Compound, System, Theory, Remark, Result
"HfO2:N,F in the polar Pca21 orthorhombic phase, 1.56% N and 1.56% F anion-site substitution", "stress-free, Hf32O62NF cell, lowest unconstrained path found for polarization reversal in 32 formula units", HSE06 on r²SCAN+rVV10 geometries, -, calculated band gap (at the transition state) 5.63 eV
"AlN (wurtzite), Be content 25% and Ge content 25% of cation sites", "stress-free, one quasi-random Al24Be12Ge12N48 cell, uniform polarization reversal through the layered hexagonal structure", HSE06 on r²SCAN+rVV10 geometries, -, calculated band gap (at the transition state) 2.32 eV
bilayer of GaSe-type GaInSe2 (Se-In-Ga-Se from the bottom) on ZrSe2 in AbC BaaB stacking, "sites lettered from the bottom, anions in capitals, strained to a common lattice", HSE06 on r²SCAN+rVV10 geometries, not checked against measurements, calculated band gap 1.32 eV
"(Zn, La) co-substituted perovskite CaTiO3 (1 Zn on Ti sites and 2 La on Ca sites per 8 formula units)", "lowest arrangement found, stress-free, space group P1", HSE06 on r²SCAN+rVV10 geometries, not checked against measurements, calculated band gap 3.37 eV
antipolar orthorhombic Pbca HfO2 with a scandium cation fraction of 6.25% and a compensating oxygen-vacancy concentration of 1.56% of O sites, "clamped to the polar phase's (111) plane at +3% biaxial strain, in its own lowest orientation, one quasi-random Hf30Sc2O63 cell", HSE06 on r²SCAN+rVV10 geometries, not checked against measurements, calculated band gap (counting any defect levels) 5.09 eV
perovskite-type PbTiO3, "(111) film at 0% biaxial strain, space group Cm", HSE06 on r²SCAN+rVV10 geometries, not checked against measurements, calculated band gap 2.91 eV
polar orthorhombic (Pca21) Hf0.5Zr0.5O2 with Zn on 6.25% of the cation sites and W on 6.25% of the cation sites, "stress-free, one quasi-random Hf14Zr14Zn2W2O64 cell, uniform polarization reversal with the polar and spacer layers swapping roles", HSE06 on r²SCAN+rVV10 geometries, another path to the same state is lower, calculated band gap (at the transition state) 4.18 eV
"monoclinic ZrO2, space group P21/c", "clamped to the polar phase's (011) plane at -2% biaxial strain, in its own lowest orientation", PBEsol, not checked against measurements, calculated band gap 3.88 eV
"N-substituted o-ZrO2 (Pca2₁, polar) with N on 3.12% of anion sites and compensating vacancies on 1.56% of O sites", "(111) film at +2% biaxial strain, Zr32O61N2 cell, lowest unconstrained path found for polarization reversal in 32 formula units", HSE06 on r²SCAN+rVV10 geometries, -, calculated band gap (at the transition state) 4.78 eV
antipolar orthorhombic Pbca HfO2 with a gadolinium cation fraction of 6.25% and a compensating oxygen-vacancy concentration of 1.56% of O sites, "clamped to the polar phase's (111) plane at -1% biaxial strain, in its own lowest orientation, one quasi-random Hf30Gd2O63 cell", HSE06 on r²SCAN+rVV10 geometries, not checked against measurements; 4f levels left out, calculated band gap (counting any defect levels) 5.57 eV
La-doped polar orthorhombic ZrO2 (Pca2₁) with La on 6.25% of cation sites and charge-compensating vacancies on 1.56% of O sites, "(001) film at -3% biaxial strain, one quasi-random Zr30La2O63 cell, uniform polarization reversal with oxygen crossing the cation planes, through Pbcm", HSE06 on r²SCAN+rVV10 geometries, -, calculated band gap (at the transition state) 4.75 eV
monoclinic (P21/c) Hf0.5Zr0.5O2 with Ge on 3.12% of the cation sites and Ti on 3.12% of the cation sites, "stress-free, one quasi-random Hf15Zr15GeTiO64 cell", HSE06 on r²SCAN+rVV10 geometries, not checked against measurements, calculated band gap (counting any defect levels) 4.69 eV
antiparallel bilayer of CdI2-type ZnCl2 on HfS2 with AbC BaC stacking, "sites lettered from the bottom, anions in capitals, strained to a common lattice", HSE06 on r²SCAN+rVV10 geometries, not checked against measurements, calculated band gap 1.94 eV
antipolar orthorhombic Pbca HfO2 with a beryllium cation fraction of 3.12% and a compensating oxygen-vacancy concentration of 1.56% of O sites, "clamped to the polar phase's (111) plane at -2% biaxial strain, in its own lowest orientation, one quasi-random Hf31BeO63 cell", LDA, not checked against measurements, calculated band gap (counting any defect levels) 3.61 eV
bilayer of GaSe-type In2SSe (S-In-In-Se from the bottom) in AbbA BaaB stacking, "sites lettered from the bottom, anions in capitals", HSE06 on r²SCAN+rVV10 geometries, not checked against measurements, calculated band gap 2.06 eV
"Ga,V-codoped polar orthorhombic ZrO2 (Pca2₁) with 3.12% Ga and 3.12% V on the cation sites", "stress-free, one quasi-random Zr30GaVO64 cell, uniform polarization reversal through the tetragonal structure", HSE06 on r²SCAN+rVV10 geometries, -, calculated band gap (at the transition state) 3.68 eV